crystal	space group	system	functional	remark	κL along the highest-κL direction (BTE, HSE06, 300 K) [W/(m·K)]	Tr(κL)/3 of the isotope-pure crystal at room temperature from the phonon Boltzmann equation with HSE06 [W/(m·K)]	a-axis lattice thermal conductivity at room temperature (BTE, HSE06) [W/(m·K)]	b-axis lattice thermal conductivity at room temperature (HSE06, phonon BTE) [W/(m·K)]	c-axis lattice thermal conductivity at room temperature from the Boltzmann transport equation with HSE06 [W/(m·K)]
O₄Ti₂V	C2/m	temperature: 300	HSE06 hybrid DFT	without scattering by spins	21.56	18.36	13.09	19.85	21.13